Computed values

## PbFeIO6 (P312)
DFT (r2SCAN) results
average electron effective mass: 4.60 m_e

## BaYMnTe4 (P21/m)
r2SCAN+rVV10 results
formation energy relative to the convex hull: 75 meV/atom
cohesion energy: 4.19 eV per atom
density ρ: 5.78 g/cm^3

## Ti3RhC2 (P63/mmc)
DFT (r2SCAN) results
elastic constant C11: 403 GPa
elastic constant C12: 115 GPa
elastic constant C13: 139 GPa
elastic constant C33: 395 GPa
elastic constant C44: 55.7 GPa

## Ag2AuSn (I-4m2)
DFT (r2SCAN) results
enthalpy of formation: 0.0 eV per atom

## Sr2Zn3InGe4 (P-4m2)
DFT (r2SCAN) results
lightness (L*): 78
CIE a*: -1
colour coordinate b*: -2
C* value in CIELAB color space: 2

## CaTi2S4 (P-1)
DFT (r2SCAN) results
enthalpy of formation: -1.8 eV per atom

## Ba3Al2(HPO3)6 (R-3)
DFT (r2SCAN) results
elastic constant C11: 104 GPa
elastic constant C12: 37.0 GPa
elastic constant C13: 49.9 GPa
elastic constant C33: 149 GPa
elastic constant C44: 43.6 GPa
elastic constant C14: -2.4 GPa

## HfNi12Ga3 (P4/mmm)
DFT (r2SCAN) results
shortest Ni–Ga distance: 2.49 Å
first-neighbor distance r(Ni–Ni): 2.49 Å
shortest Hf–Ni distance: 2.54 Å

## Y3NiGa2 (Pnma)
DFT (r2SCAN) results
shortest Ni–Ga distance: 2.51 Å
shortest Y–Ni distance: 2.88 Å

## Cs4PdGe2O7 (P-1)
r2SCAN + spin-orbit coupling results
spin splitting of the valence band: 0.00 meV
valence-band spin-splitting strength αv: 0.00 eV Å
spin splitting ΔCB: 0.00 meV
k-linear conduction-band spin-splitting coefficient: 0.00 eV Å

## Ba2CoBr6 (P21/c)
r2SCAN+U+rVV10 results
maximum spin moment within an atomic sphere: 2.67 μ_B
avg. spin splitting (VBM − 1 eV to VBM): 0.017 eV
avg. spin splitting (CBM to CBM + 1 eV): 0.003 eV
energy of the most stable non-altermagnetic spin configuration with respect to the most stable altermagnetic one: 0.5 meV per magnetic atom

## tetradymite (Bi2Te2S) (R-3m)
r2SCAN+rVV10 results
elastic constant C11: 79.3 GPa
elastic constant C12: 20.5 GPa
elastic constant C13: 17.2 GPa
elastic constant C33: 31.8 GPa
elastic constant C44: 14.9 GPa
elastic constant C14: -7.7 GPa